DFT results

At the derived from AMSET without the carriers' screening of phonons (r²SCAN's bands fitted to HSE06's, with spin-orbit coupling), and from the phonons' Boltzmann equation (r²SCAN+rVV10) level, ordered Mg₀.₅Cd₀.₅Se in #115 shows a ZT_max (n-type, T = 600 K, κ_ph scaled from 300 K) of 0.066.
According to derived from AMSET without the carriers' screening of phonons (r²SCAN's bands fitted to HSE06's, with spin-orbit coupling), and from the phonons' Boltzmann equation (r²SCAN), Mg₂SrP₂ in #164 has a ZT_max (n-type, T = 600 K, κ_ph scaled from 300 K) of 0.253.
At the derived from AMSET without the carriers' screening of phonons (r²SCAN's bands fitted to HSE06's, with spin-orbit coupling), and from the phonons' Boltzmann equation (r²SCAN+rVV10) level, Sc₂GeTe₄ in #12 shows a ZT_max (n-type, T = 600 K, κ_ph scaled from 300 K) of 1.109.
According to derived from AMSET without the carriers' screening of phonons (r²SCAN's bands fitted to HSE06's, with spin-orbit coupling), and from the phonons' Boltzmann equation (r²SCAN+rVV10), Cd₂MgSe₃ in #36 (temperature: 600, bands: hse06, carriers: electrons, doping: 19) has a ZT_max (n-type, T = 600 K, κ_ph scaled from 300 K) of 0.114.
According to derived from AMSET without the carriers' screening of phonons (r²SCAN's bands fitted to HSE06's, with spin-orbit coupling), and from the phonons' Boltzmann equation (r²SCAN), Si₂BP in #122 has a ZT_max (n-type, T = 600 K, κ_ph scaled from 300 K) of 0.0336.
According to derived from AMSET without the carriers' screening of phonons (r²SCAN's bands fitted to HSE06's, with spin-orbit coupling), and from the phonons' Boltzmann equation (r²SCAN), chalcopyrite AgInS2 in I-42d has a ZT_max (n-type, T = 600 K, κ_ph scaled from 300 K) of 0.453.
At the derived from AMSET without the carriers' screening of phonons (r²SCAN's bands fitted to HSE06's, with spin-orbit coupling), and from the phonons' Boltzmann equation (r²SCAN) level, Li₂GeSe₃ in #36 shows a ZT_max (n-type, T = 600 K, κ_ph scaled from 300 K) of 0.232.
At the derived from AMSET without the carriers' screening of phonons (r²SCAN's bands fitted to HSE06's, with spin-orbit coupling), and from the phonons' Boltzmann equation (r²SCAN+rVV10) level, zinc-blende CdSe shows a ZT_max (n-type, T = 600 K, κ_ph scaled from 300 K) of 0.082.
According to derived from AMSET without the carriers' screening of phonons (r²SCAN's bands fitted to HSE06's, with spin-orbit coupling), and from the phonons' Boltzmann equation (r²SCAN+rVV10), Te2O5 in P21 has a ZT_max (n-type, T = 600 K, κ_ph scaled from 300 K) of 0.0311.
According to derived from AMSET without the carriers' screening of phonons (r²SCAN's bands fitted to HSE06's, with spin-orbit coupling), and from the phonons' Boltzmann equation (r²SCAN), InZnLiF₆ in #150 has a ZT_max (n-type, T = 600 K, κ_ph scaled from 300 K) of 0.055.
According to derived from AMSET without the carriers' screening of phonons (r²SCAN's bands fitted to HSE06's, with spin-orbit coupling), and from the phonons' Boltzmann equation (r²SCAN+rVV10), GaLiTeS in #33 (temperature: 300) has a ZT_max (n-type, T = 600 K, κ_ph scaled from 300 K) of 0.289.
At the derived from AMSET without the carriers' screening of phonons (r²SCAN's bands fitted to HSE06's, with spin-orbit coupling), and from the phonons' Boltzmann equation (r²SCAN+rVV10) level, RbAs in #19 shows a ZT_max (n-type, T = 600 K, κ_ph scaled from 300 K) of 0.445.
At the derived from AMSET without the carriers' screening of phonons (r²SCAN's bands fitted to HSE06's, with spin-orbit coupling), and from the phonons' Boltzmann equation (r²SCAN+rVV10) level, ordered Cd₀.₂Zn₀.₈Te in #156 shows a ZT_max (n-type, T = 600 K, κ_ph scaled from 300 K) of 0.092.
According to derived from AMSET without the carriers' screening of phonons (r²SCAN's bands fitted to HSE06's, with spin-orbit coupling), and from the phonons' Boltzmann equation (r²SCAN+rVV10), AlTe in #194 has a ZT_max (n-type, T = 600 K, κ_ph scaled from 300 K) of 0.226.
According to derived from AMSET without the carriers' screening of phonons (r²SCAN's bands fitted to HSE06's, with spin-orbit coupling), and from the phonons' Boltzmann equation (r²SCAN), CsAgSe₂O₈ in #12 has a ZT_max (n-type, T = 600 K, κ_ph scaled from 300 K) of 0.295.
According to derived from AMSET without the carriers' screening of phonons (r²SCAN's bands fitted to HSE06's, with spin-orbit coupling), and from the phonons' Boltzmann equation (r²SCAN+rVV10), AlSe in #194 has a ZT_max (n-type, T = 600 K, κ_ph scaled from 300 K) of 0.1.
At the derived from AMSET without the carriers' screening of phonons (r²SCAN's bands fitted to HSE06's, with spin-orbit coupling), and from the phonons' Boltzmann equation (r²SCAN+rVV10) level, AlCd₂AgSe₂S₂ in #8 shows a ZT_max (n-type, T = 600 K, κ_ph scaled from 300 K) of 0.369.
At the derived from AMSET without the carriers' screening of phonons (r²SCAN's bands fitted to HSE06's, with spin-orbit coupling), and from the phonons' Boltzmann equation (r²SCAN) level, ordered Mg₀.₂Zn₀.₈Se in #156 shows a ZT_max (n-type, T = 600 K, κ_ph scaled from 300 K) of 0.0318.
At the derived from AMSET without the carriers' screening of phonons (r²SCAN's bands fitted to HSE06's, with spin-orbit coupling), and from the phonons' Boltzmann equation (r²SCAN+rVV10) level, BiAl₂As in #122 shows a ZT_max (n-type, T = 600 K, κ_ph scaled from 300 K) of 0.213.
According to derived from AMSET without the carriers' screening of phonons (r²SCAN's bands fitted to HSE06's, with spin-orbit coupling), and from the phonons' Boltzmann equation (r²SCAN), SrCaSn in Pnma has a ZT_max (n-type, T = 600 K, κ_ph scaled from 300 K) of 0.506.
According to derived from AMSET without the carriers' screening of phonons (r²SCAN's bands fitted to HSE06's, with spin-orbit coupling), and from the phonons' Boltzmann equation (r²SCAN+rVV10), InSbS₃ in #11 has a ZT_max (n-type, T = 600 K, κ_ph scaled from 300 K) of 0.33.
According to derived from AMSET without the carriers' screening of phonons (r²SCAN's bands fitted to HSE06's, with spin-orbit coupling), and from the phonons' Boltzmann equation (r²SCAN+rVV10), B3 BeTe has a ZT_max (n-type, T = 600 K, κ_ph scaled from 300 K) of 0.0468.
At the derived from AMSET without the carriers' screening of phonons (r²SCAN's bands fitted to HSE06's, with spin-orbit coupling), and from the phonons' Boltzmann equation (r²SCAN) level, Ga₂Ag₂TeS₃ in #5 shows a ZT_max (n-type, T = 600 K, κ_ph scaled from 300 K) of 0.58.
According to derived from AMSET without the carriers' screening of phonons (r²SCAN's bands fitted to HSE06's, with spin-orbit coupling), and from the phonons' Boltzmann equation (r²SCAN+rVV10), ZnSe in #180 has a ZT_max (n-type, T = 600 K, κ_ph scaled from 300 K) of 0.085.
According to derived from AMSET without the carriers' screening of phonons (r²SCAN's bands fitted to HSE06's, with spin-orbit coupling), and from the phonons' Boltzmann equation (r²SCAN+rVV10), ordered MgSe₀.₅S₀.₅ in #115 has a ZT_max (n-type, T = 600 K, κ_ph scaled from 300 K) of 0.0189.
At the derived from AMSET without the carriers' screening of phonons (r²SCAN's bands fitted to HSE06's, with spin-orbit coupling), and from the phonons' Boltzmann equation (r²SCAN) level, NaKTe in #62 shows a ZT_max (n-type, T = 600 K, κ_ph scaled from 300 K) of 0.146.
According to derived from AMSET without the carriers' screening of phonons (r²SCAN's bands fitted to HSE06's, with spin-orbit coupling), and from the phonons' Boltzmann equation (r²SCAN+rVV10), arsenopyrite-type RuSbTe has a ZT_max (n-type, T = 600 K, κ_ph scaled from 300 K) of 0.239.
According to derived from AMSET without the carriers' screening of phonons (r²SCAN's bands fitted to HSE06's, with spin-orbit coupling), and from the phonons' Boltzmann equation (r²SCAN+rVV10), β-GaS in #194 has a ZT_max (n-type, T = 600 K, κ_ph scaled from 300 K) of 0.106.
At the derived from AMSET without the carriers' screening of phonons (r²SCAN's bands fitted to HSE06's, with spin-orbit coupling), and from the phonons' Boltzmann equation (r²SCAN) level, AuNa₂P in #63 shows a ZT_max (n-type, T = 600 K, κ_ph scaled from 300 K) of 0.74.
At the derived from AMSET without the carriers' screening of phonons (r²SCAN's bands fitted to HSE06's, with spin-orbit coupling), and from the phonons' Boltzmann equation (r²SCAN) level, GaZnAgSe₃ in #8 shows a ZT_max (n-type, T = 600 K, κ_ph scaled from 300 K) of 0.274.
According to derived from AMSET without the carriers' screening of phonons (r²SCAN's bands fitted to HSE06's, with spin-orbit coupling), and from the phonons' Boltzmann equation (r²SCAN+rVV10), In₂TeSe₄ in #87 has a ZT_max (n-type, T = 600 K, κ_ph scaled from 300 K) of 0.357.
At the derived from AMSET without the carriers' screening of phonons (r²SCAN's bands fitted to HSE06's, with spin-orbit coupling), and from the phonons' Boltzmann equation (r²SCAN) level, stannite-type ZnCu₂GeS₄ shows a ZT_max (n-type, T = 600 K, κ_ph scaled from 300 K) of 0.117.